First-principles data

Crystal, Space group, System, Method, Remark, Result
Al3MoRu4, P4/mmm, "neutral Al vacancy defect (site 1 of 3), 32-atom supercell", OFR2, -, density of states within about 0.4 eV of the Fermi energy 0.573 states/eV per atom
GeIr4Sb3Sr2, P-4m2, "neutral antisite Ge on the Ir sublattice (site 3 of 3), 30-atom supercell", DFT-r2SCAN, -, density of states within about 0.4 eV of the Fermi energy 0.503 states/eV per atom
Co2NiY3(110) surface, P4/mmm, 4.7 Å thick, DFT-PBEsol, doubtful, density of states within about 0.2 eV of the Fermi energy 1.047 states/eV per atom
ZrTiTe4, P2/m, "Sb substituting for Zr, 1 in 4", r²SCAN+rVV10, -, density of states within about 0.4 eV of the Fermi energy 0.310 states/eV per atom
Ag2Al(010) surface, Cm, 8.7 Å thick, DFT (LDA), doubtful: it includes the strain energy of another functional's geometry, surface formation energy 1.42 J m-2
GeRb2Zn, Cmcm, -, PET-OMAD-S+D3(BJ) (machine-learned potential), -, bulk modulus B 18 GPa
SrSbO3, R3, -, DFT-PBEsol, -, ε(0) 47.5
AuInPd2, P4/mmm, "neutral C at an interstitial site, vs. pure elements, 32 atoms/cell", DFT-HSE06, doubtful: it includes the strain energy of another functional's geometry, defect formation enthalpy ΔHf 3.72 eV
S2Se5TeZr4, P3m1, "Br at the Te position, 1-in-4 replacement", rVV10, -, density of states within about 0.4 eV of the Fermi energy 0.272 states/eV per atom
Ni8Ge3Si, Imm2, "neutral Ni vacancy (site 2 of 5), 36-atom cell", DFT-r2SCAN, -, "avg. 1NN radial relaxation around the defect (+ outward, − inward) -0.082 Å; maximum host-atom displacement Δr_max 0.312 Å"
Ag2SSe4Sr2Zr, Cm, -, DFT-HSE06, -, mass density 5.529 g cm⁻³; mean nearest-neighbor separation 2.734 Å; unit cell dimension a 13.44 Å; lattice parameter b 4.005 Å; unit-cell parameter c 10.67 Å; lattice angle β of the conventional cell 119.8 °
Cl5Fr2OTa, I4mm, "Br at the Cl position (site 2 of 2), 1-in-20 replacement", HISS, -, calculated largest spacing between adjacent energy levels near the Fermi level 4.683 eV; calculated E_LUMO − E_HOMO 4.683 eV